Simulation summary

DFT (PBEsol) gives triclinic NaC₉H₇O₇ (P-1) (uniaxial strain ∥ [001]: -1%) (remark: doubtful) a hole mass (harmonic mean over directions) of 2.619 m_e.